Computed values

wurtzite gallium nitride (P6₃mc, no. 186), lithium–scandium complex (Li_Ga–Sc_Ga), charge -1, spin 1/2, about C1 symmetry, nucleus: Ga with 4 N at 1.92 to 1.95 Å, 1.95 Å from the atom with the most spin
functional: HSE06 hybrid DFT
⁶⁹Ga quadrupole coupling constant: 14.2 MHz
electric field gradient asymmetry parameter: 0.66
∫(ρ↑ − ρ↓) dV over the atom's Voronoi cell: -0.004 electrons
l = 0 projected spin population in the atom's PAW sphere: -0.005 electrons
p-projected spin magnetization within the atom's PAW sphere: -0.010 electrons
d-projected spin magnetization within the atom's PAW sphere: 0.010 electrons

β-Ga2O3 (C2/m), Be on Ga's site next to interstitial Li, charge +1, spin 1/2, on the Ga site with 4 O at a mean 1.84 Å, about Cs symmetry, nucleus: Ga with 6 O at 1.91 to 2.08 Å, 2.08 Å from the atom with the most spin, mean of 2 alike
functional: DD-PBE0 on HSE06 geometries
⁶⁹Ga quadrupole coupling constant: -10.4 MHz
∫(ρ↑ − ρ↓) dV over the atom's Voronoi cell: -0.006 electrons